Computed values

MgCu3B (Amm2) by DFT (r2SCAN) => ΔE_f 0.20 eV per atom
Mg5S2Te3 (I-4m2) by MACE-MPA-0 (machine-learned potential) => ΔE_f -1.08 eV per atom
Ga4AlAs5 (I-4) by DFT-PBEsol => ΔE_f -0.34 eV per atom
TaNbSi3C5 (P3m1) by mBEEF => ΔE_f 0.01 eV per atom